Computed values

Task: estimate the r²SCAN result for Nb2NO6F (Cm, No. 8).
Answer: mean atomic volume 13 Å^3/atom